Q: What does r2SCAN on r2SCAN+rVV10 geometries give for the adsorbed product of the step N-H* + SiMe3(NMe2) → N-SiMe3* + HNMe2 on θ-TaN(0001), with a full layer of NH in the places of the next N (coverage 1.12 per nm²) (remark: an idealized termination; the program warned about the relaxation's electronic state; the product may have lower forms)?
A: The work function with the adsorbate is 3.40 eV.

Task: estimate the ωB97X-D3(BJ) result for the reactant complex of the gas-phase protolysis SiH(N(CH3)2)3 + HCl → SiHCl(N(CH3)2)2 + HN(CH3)2 (singlet state).
Answer: entropy at 298 K and 1 bar relative to the separated reactants -142.1 J/(mol K) and total Hirshfeld charge on the first reactant's atoms 0.43 e

Q: What does DFT-HSE06 give for Mg on Hf's site next to W on Hf's site in HfZrO4 in Pc (polar orthorhombic phase, Hf and Zr in alternate (001) planes, charge -2, spin 1, about C1 symmetry, nucleus: O with 1 W at 2.06 Å, 1 Hf at 2.13 Å and 1 Zr at 2.14 Å, 2.06 Å from the atom with the most spin)?
A: The isotropic ¹⁷O hyperfine coupling a is 2.25 MHz, the axial ¹⁷O hyperfine coupling b (A∥ = a + 2b) is 2.26 MHz, the quadrupole coupling eQVzz/h of ¹⁷O is 2.76 MHz, the field-gradient asymmetry η is 0.78, the net spin on the atom (in its Voronoi cell) is 0.075 electrons and the net s spin on the atom (in its PAW sphere) is -0.001 electrons.

Q: What does DFT-HSE06 give for N on Se's site beside N on Se's site across the layer in free-standing monolayer 2H-MoSe2 (remark: not checked against measurements)?
A: The binding energy (positive if they attract) (between neutral defects) is 0.55 eV.

Q: What does harmonic transition-state theory on r2SCAN+rVV10//rev-vdW-DF2 give for Co(CH2CHCH2)(CO)3* dissociation to Co(CH2CHCH)(CO)3* and H* on the Co/Si-terminated CoSi(100) surface at a preadsorbed Cl coverage of 6.4 nm⁻² (in-plane cell area 1.56 nm²) (remark: the same calculation in rev-vdW-DF2 missed its lab check on clean surfaces' barriers; the barrier may be too high, as the path starts above the reactants' lowest state; the surface itself rearranges; the layer rearranges into a higher form than its reference, and a lower one may exist; any barrier to entering the layer is left out; the slab's lower magnetic state isn't used; may be too fast, as any rise to the separated fragments isn't counted)?
A: The log10 of the reaction probability per collision from the gas (300 °C, if the layer doesn't block it) is -5.7.

Task: estimate the r2SCAN+rVV10 result for tetragonal (P42/nmc) ZrO2 with Al on 6.25% of the cation sites and H on 3.12% of the anion sites (stress-free, one quasi-random Zr30Al2O62H2 cell).
Answer: effective coordination number of Al 4.0, mean bond length of Al 1.819 Å, effective coordination number of Zr 6.5, mean bond length of Zr 2.141 Å, effective coordination number of O 3.1 and mean bond length of O 2.113 Å

Task: estimate the r2SCAN+rVV10 result for the etch step *GaF2 + *O + HF(g) + H2O(g) → *GaF2-F + *O-H + H2O(g) (HF splitting its H-F bond over GaF2 and O, with H2O as the proton's relay) on fluorinated β-Ga2O3(010) slab with a terminal F density of 2.9 nm⁻² and a bridging F density of 8.7 nm⁻² (at a site with one Ga that starts bonded to F at 1.75, F at 1.99, O at 1.87, O at 1.87 and O at 2.05 Å, 1.37 nm² cell) (remark: the surface is metastable, as it has a lower form).
Answer: Ga-F distance at the transition state (a bond that the reaction forms) 1.83 Å, O-H distance at the transition state (a bond that the reaction forms, shorter of two) 1.00 Å, O-H distance at the transition state (a bond that the reaction forms, longer of two) 1.17 Å, F-H distance at the transition state (a bond that the reaction breaks) 1.57 Å and O-H distance at the transition state (a bond that the reaction breaks) 1.28 Å

Task: estimate the G0W0@ωB97X-D3(BJ)//ωB97X-D3(BJ) result for gaseous SbCl3(NMe3) (name: trichloro(trimethylamine)antimony) (remark: not checked against measurements).
Answer: binding energy of occupied level 8 (counted from the highest, with levels of like energy grouped) 13.5 eV, binding energy of occupied level 9 (counted from the highest, with levels of like energy grouped) 13.7 eV, binding energy of occupied level 10 (counted from the highest, with levels of like energy grouped) 13.8 eV, binding energy of occupied level 11 (counted from the highest, with levels of like energy grouped) 14.1 eV, binding energy of occupied level 12 (counted from the highest, with levels of like energy grouped) 14.9 eV and binding energy of occupied level 13 (counted from the highest, with levels of like energy grouped) 16.8 eV

Q: What does DFT-PBEsol give for an adsorbed Zn5 cluster on fully H-capped 4H-SiC(0001) (one Si–H bond per top-layer Si) (most favorable adsorption geometry found, cluster unreacted with the surface) (remark: the same calculation in r2SCAN+rVV10 missed its lab check; a larger cell may hold a lower, longer shape)?
A: The binding energy per atom against isolated adatoms (positive if bound) is 0.37 eV, the energy to detach one atom as an isolated adatom is 0.35 eV, the energy per atom relative to the bulk metal is 1.17 eV, the binding energy per atom against free atoms (positive if bound) is 0.42 eV and the energy to split into adsorbed clusters of 3 and 2 atoms is 0.97 eV.

Task: estimate the HSE06 on r2SCAN geometries result for an O atom (bonded to 2 In and 2 Ga; 2.86 Å from the defect) at interstitial H (charge +1; as a hydroxyl; nearest metals Ga at 2.5 Å, Ga at 2.5 Å, Ga at 3.3 Å, Zn at 3.4 Å and Ga at 3.5 Å) in amorphous oxide with a metal composition of In:Ga:Zn = 1:3:2 (remark: such values missed their lab check; a learned potential made the glass).
Answer: quadrupole coupling C_Q of ¹⁷O -1.90 MHz

Q: What does rev-vdW-DF2//r2SCAN+rVV10 give for adsorbed NH2 on clean InAs(110) (molecular adsorbate, areal density 0.64 nm⁻²) (remark: the same calculation in r2SCAN+rVV10 missed its lab check)?
A: The adsorption energy (negative if bound) is -1.60 eV.

Task: estimate the HSE06 on r2SCAN geometries result for an O atom (bonded to 1 In, 1 Ga and 1 Zn; 3.09 Å from the defect) at an O vacancy holding one H (charge +1; as H on metal; the missing O was bonded to 1 Ga and 3 Zn; nearest metals Zn at 1.8 Å, Zn at 2.0 Å, Zn at 2.3 Å, Ga at 2.9 Å and Zn at 3.4 Å) in amorphous oxide with a metal composition of In:Ga:Zn = 2:1:3 (remark: such values missed their lab check; a learned potential made the glass).
Answer: quadrupole coupling C_Q of ¹⁷O 5.86 MHz

Q: What does ωB97X-D3(BJ) give for the vapor-phase ligand metathesis of SiHCl(CH3)2 with BH3 giving SiH2ClCH3 and BH2CH3?
A: The reaction entropy at 298 K and 1 bar is 22.5 J/(mol K) and the zero-point contribution to the reaction enthalpy is 2.2 kJ/mol.

Task: estimate the transition-state theory with Eckart tunneling on r2SCAN-D4//ωB97X-D3(BJ) result for the reaction of TaCl4F with HF to form TaCl3F2 and HCl in the gas phase (remark: the same calculation in ωB97M-V missed its lab check on rates; overstated, as the saddle lies below the reactants).
Answer: log10 of the rate constant in cm³ molecule⁻¹ s⁻¹ (100 °C, high-pressure limit) -10.6, log10 of the rate constant in cm³ molecule⁻¹ s⁻¹ (200 °C, high-pressure limit) -11.0, log10 of the rate constant in cm³ molecule⁻¹ s⁻¹ (300 °C, high-pressure limit) -11.3 and log10 of the rate constant in cm³ molecule⁻¹ s⁻¹ (400 °C, high-pressure limit) -11.4

Task: estimate the rev-vdW-DF2 result for the elementary step Rh(CH2CHCH2)(CO)* + * → Rh(CO)* + CH2CHCH2* on Rh(100) (remark: this method missed its lab check).
Answer: activation barrier from the adsorbed reactant 0.21 eV

Q: What does DFT-r2SCAN give for the P21/c monoclinic phase of Hf0.5Zr0.5O2 with Ga dopants on 9.38% of cation sites and P co-dopants on 9.38% (fully relaxed Hf13Zr13Ga3P3O64 supercell, one special quasi-random structure)?
A: The mean static permittivity (at fixed strain) is 18.5, the lowest principal static permittivity (at fixed strain) is 15.7, the middle principal static permittivity (at fixed strain) is 17.5 and the highest principal static permittivity (at fixed strain) is 22.2.

Task: estimate the r2SCAN+rVV10 result for the ligand transfer F* + Si(CH3)3(NMe2) → NMe2* + SiF(CH3)3, which hands NMe2 to a top Al atom (originally bonded to 5 F) on α-AlF3(01-12) at its fivefold site (1.92 nm² cell) (remark: not checked against measurements; the product has a lower form).
Answer: reaction energy (from the separated reactants to the separated products) 1.04 eV and desorption energy of the gaseous product 1.69 eV

Q: What does binary-encounter-Bethe (BEB) theory on G0W0 levels//ωB97X-D3(BJ) give for gaseous MoCl4(OH) (name: tetrachloro(hydroxo)molybdenum) (remark: not checked against measurements)?
A: The peak total electron-impact ionization cross section is 20.3 Å² and the electron energy at the peak of the ionization cross section is 72 eV.

Q: What does DD-RSH-CAM give for Na on Mg's site in MgZn7Se8 in F-43m (an ordered alloy) (remark: this charge state isn't settled)?
A: The distance from the Na atom to its nearest neighbour, Se (charge +1) is 2.54 Å, the displacement of the Na atom from the lattice site (charge +1) is 0.73 Å, the distance from the Na atom to its nearest neighbour, Se (charge 0) is 2.64 Å and the displacement of the Na atom from the lattice site (charge 0) is 0.21 Å.

Task: estimate the r2SCAN+rVV10 on rescaled r2SCAN geometries result for sulfur trapped by the aluminum vacancy in Ni3Al in Pm-3m (remark: not checked against measurements; run without spin, though r2SCAN would give the crystal moments).
Answer: log10 of the vacancies per host atom needed to trap half of the S (100 °C) -45.7, log10 of the vacancies per host atom needed to trap half of the S (400 °C) -26.5 and log10 of the vacancies per host atom needed to trap half of the S (800 °C) -17.6

Q: What does DFT-r2SCAN give for MgF2 in P42/mnm (rutile structure, shear on the (010) plane in the [001] direction, remaining stresses relaxed to zero)?
A: The shear modulus (at small strain) is 58 GPa.

Task: estimate the DFT-r2SCAN result for an In atom (bonded to 5 O; 2.70 Å from the defect) at interstitial H (charge -1; as a hydroxyl; nearest metals Zn at 2.5 Å, Zn at 2.6 Å, Zn at 2.6 Å, Zn at 2.7 Å and In at 2.7 Å) in amorphous In-Zn oxide (In:Zn = 1:5) (remark: not checked against measurements; a learned potential made the glass; it may ionize in a larger cell; metals trap two of the electrons, and in HSE06 such forms are almost never as stable as charge +1; includes a lasting rearrangement of the glass; without the cell's charged background, about 0.2 eV higher per unit of positive charge; with the core hole its sign may differ).
Answer: initial-state In 1s binding-energy shift (relative to its element's mean in the defect-free film) 0.47 eV and initial-state In 1s binding-energy shift (relative to the same atom without the defect) 0.08 eV

Task: estimate the DFT-HSE06 result for a Ge dangling bond (backed by three Ge) near the interface of SiO2 on Ge(001) (1.0 Å into the Ge from interface 2) (remark: one site in one model; one charge is only metastable; this method failed its lab check on Si and SiC).
Answer: transition level above valence band of Ge (+1/0) -0.45 eV, transition level below conduction band of Ge (+1/0) 1.12 eV, transition level above valence band of amorphous SiO2 (+1/0) 3.31 eV, transition level below conduction band of amorphous SiO2 (+1/0) 4.16 eV, transition level above valence band of Ge (0/-1) -0.07 eV and transition level below conduction band of Ge (0/-1) 0.74 eV

Q: What does PBE0-D3(BJ)//ωB97X-D3(BJ) give for the gas-phase dissociative electron attachment e⁻ + LaCp2H → LaCpH + Cp⁻ (remark: not checked against measurements)?
A: The thermochemical threshold energy at 0 K is 2.49 eV.